DFT results

## CaWO4 (I41/a), on the r2SCAN structure
an optimally tuned hybrid with spin-orbit coupling results
computed E<sub>g</sub>^dir: 6.57 eV

## rock-salt calcium sulfide
r²SCAN+D4 results
total (electronic + ionic) dielectric constant: 10.6
experiment: static permittivity 9.3

## cotunnite-type calcium hydride
vdW-DF-cx results
formation energy per atom: -0.65 eV/atom
experiment: formation enthalpy -0.6433 eV/atom (298 K)

## strontium thiogallate (Fddd)
RPBE results
optical permittivity ε<sub>opt</sub>: 4.94

## Sm2O3 (C2/m), on the r2SCAN structure
PBE0 results
remark: 4f levels left out
computed VBM–CBM gap: 6.01 eV
experiment: Sm2O3 (B-form, C2/m): optical gap 5.04 eV (film, 298 K, UV absorption edge)

## YbAgGe (P-62m)
r²SCAN+D3 results
total magnetic moment per atom: 0.14 Bohr magnetons per atom

## orthorhombic cobalt monophosphide
r²SCAN0 results
formation energy per atom: -0.24 eV/atom
experiment: formation enthalpy -30 kcal/mol (orthorhombic, 298 K)

## alpha-CsCl (Pm-3m)
r²SCAN+D4 results
zone-center TO phonon frequency: 98.2 cm-1
experiment: zone-centre TO phonon 99 cm⁻¹ (infrared reflectivity oscillator fit)